DFT results

formula  symmetry  system  experiment  method  remark  result
Cu₂AlGaSe₂Te₂  No. 5  -  -  evGW0@r²SCAN  -  theoretical band gap 1.38 eV
HfIrRhSn  No. 119  -  -  DFT (LDA)  -  density of states within about 0.2 eV of the Fermi level 0.454 states/eV per atom; mean Fermi velocity 2.439 10⁵ m/s
KAuF₆  No. 148  -  -  DFT (LDA)  doubtful: it includes the strain energy of another functional's geometry  formation energy -1.68 eV/atom
TiW₂Mo₂C₅  No. 156  -  -  r²SCAN+SOC  -  density of states within about 0.2 eV of the Fermi level 0.308 states/eV per atom; largest spin moment on one atom 0.434 μB; largest orbital moment on one atom, in size 0.017 μB
Zn₃Sn  No. 166  -  -  DFT-PBEsol  -  resistivity times mean free path, ρλ (mean over directions) 8.042 10⁻¹⁶ Ω m²; resistivity times mean free path, ρλ (in the basal plane) 6.919 10⁻¹⁶ Ω m²; resistivity times mean free path, ρλ (along c) 11.91 10⁻¹⁶ Ω m²; Poisson's ratio (Hill average) 0.375; longitudinal speed of sound in a polycrystal 3.507 km/s; transverse speed of sound in a polycrystal 1.569 km/s
CdPtNiPb  No. 216  -  -  DFT-HSE06  -  formation energy -0.07 eV/atom
MgIn₄As₄Se  No. 160  -  -  GW (G₀W₀@r²SCAN)  -  theoretical band gap 0.52 eV
MgHgZn₂Te₄  No. 160  -  -  DFT-r2SCAN  doubtful  mean lattice thermal conductivity at 300 K 2.179 W/(m K); mean lattice thermal conductivity at 300 K with a single isotope of each element 2.227 W/(m K)
W2RuNi  P4/mmm  -  -  r²SCAN+rVV10  -  volume 13.8 Å³/atom
Nb₂Cu  No. 11  constrained to the V₂Cu lattice  -  r²SCAN+SOC  -  density of states within about 0.2 eV of the Fermi level 0.502 states/eV per atom
Ga₂PN  No. 123  (001)-plane biaxial strain: +1.2%  -  DFT-PBEsol  -  density of states within about 0.2 eV of the Fermi level 0.452 states/eV per atom; mean Fermi velocity 5.261 10⁵ m/s; energy relative to the unstrained cell 3.440 meV/atom; mean in-plane stress, positive in tension 3.108 GPa
Na2CdZrO4  I-4  -  -  MACE-MPA-0 (machine-learned potential)  without LO-TO splitting  highest zone-center phonon frequency 675 cm-1
Ga₃PSb₂  No. 156  under +4.5% shear between [0001] and [11-20]  -  DFT-r2SCAN  -  density of states within about 0.2 eV of the Fermi level 0.030 states/eV per atom; energy relative to the unstrained cell 5.673 meV/atom; shear stress 1.558 GPa
HfCuAl5  P4/mmm  -  -  r²SCAN-L  -  density of states within about 0.2 eV of the Fermi level 0.463 states/eV per atom
15R-ZnS  No. 160  -  ZnS (phase not stated): band gap = 3.7 eV (298 K)  r²SCANh  -  theoretical band gap 3.45 eV
YSc₃C₂Se₂  No. 156  -  -  DFT-r2SCAN  -  volume 17.3 Å³/atom
Ti2NbSb  Ama2  -  -  optB88-vdW  doubtful: it includes the strain energy of another functional's geometry  formation energy -0.32 eV/atom
TiNb2Ru3  P4/mmm  -  -  HSE12s  -  density of states within about 0.4 eV of the Fermi level 0.708 states/eV per atom
K₂SnCl₂I₄  No. 12  -  -  GW (G₀W₀@PBEsol)  -  theoretical band gap 2.27 eV
GdVO₄  No. 125  -3% uniaxial deformation along [110], cell otherwise fixed  -  MGGAC  -  largest spin moment on one atom 6.786 μB
YZnAsS  No. 166  -  -  r²SCAN+D3(BJ)  -  mean electron effective mass 0.15 m_e
V₂MoN₃  No. 155  -  -  DFT-HSE06  -  lowest optical phonon at the zone centre (negative if imaginary) 323.2 cm⁻¹
PbSe2  I4/mcm  +1.5% uniaxial strain along [100]  -  LAK  -  theoretical smallest direct gap 0.863 eV
PdNi2InSb  P3m1  -  -  HISS  -  theoretical band gap 0.00 eV
BaBi₂O₄  No. 166  -  -  HSE06+D3  -  volume 20.6 Å³/atom
Ba2Sb  Fm-3m  -  -  DFT-PBEsol  -  elastic constant C44 6.29 GPa; Drude plasma energy (mean over directions) 2.483 eV; resistivity times mean free path, ρλ (mean over directions) 29.27 10⁻¹⁶ Ω m²; Poisson's ratio (Hill average) 0.353; longitudinal speed of sound in a polycrystal 2.787 km/s; transverse speed of sound in a polycrystal 1.328 km/s
Mo2RhNi  I4/mmm  -  -  DFT-PBEsol  -  phonon-limited resistivity at 300 K 19.9 μΩ cm
SrZn₂F₆  No. 12  (001)-plane biaxial strain: +1.2%  -  DFT-PBEsol  -  energy relative to the unstrained cell 1.114 meV/atom; mean in-plane stress, positive in tension 1.000 GPa
Zr₅VNb₆  No. 44  -  -  DFT-PBEsol  -  theoretical band gap 0.00 eV
SrAu₄In  No. 216  -  -  DFT-PBEsol  without LO-TO splitting  highest zone-center phonon frequency 192 cm-1
W₂VB₄  No. 71  -  -  PET-OMAD-S (machine-learned potential)  -  lowest optical phonon at the zone centre (negative if imaginary) 141.9 cm⁻¹
GeSc₂Te₄  No. 160  -  -  optB88-vdW  -  formation energy -0.90 eV/atom